DFT results

| crystal | space group | theory | remark | E_form [eV per atom] | observed |
|---|---|---|---|---|---|
| Cu2MgSiSSe3 | Cm, No. 8 | PET-OMat-S (machine-learned potential) | - | -0.57 | - |
| iron(II) sulfide (FeS) | P6_3/mmc, No. 194 | RPA@PBEsol | doubtful: it includes the strain energy of another functional's geometry | -0.31 | FeS (troilite, P-62c): formation enthalpy = -102 kJ/mol (298 K) |
| MgHg3Se3Te | Amm2 | PBEsol+D3(BJ) | doubtful: it includes the strain energy of another functional's geometry | -0.36 | - |
| TiSTe | Aem2, No. 39 | BEEF-vdW | doubtful: it includes the strain energy of another functional's geometry | -1.03 | - |
| intermetallic Ta3Fe5 | R32, No. 155 | DFT (r2SCAN) | - | 0.08 | - |
| ordered GaP0.5As0.5 | R-3m, No. 166 | SCAN+rVV10 | - | -0.25 | - |
| Cu2HgSnS3Se | Cm, No. 8 | PET-OMAD-S (machine-learned potential) | - | -0.31 | - |
| Au3I2ClBr6 | C2/m, No. 12 | DFT (r2SCAN) | - | -0.13 | - |